Calculations on a surface Hf atom (bonded to 5 O, and to O of the adsorbate; 0.8 Å below the adsorbate-free surface's top heavy atom) beside reacted O3 (split into O2 (on Hf) and O (on Hf and O)) on pristine monoclinic HfO2(001) (adsorbed at a surface density of 0.95 × 10¹⁴ per cm²) with r2SCAN+rVV10 (remark: the surface is metastable, as it has a lower form; other products may be lower) yield a shortest bond length Hf-O of 1.91 Å, a longest bond length Hf-O of 2.17 Å and a bond length Hf-O (to the adsorbate) of 2.22 Å.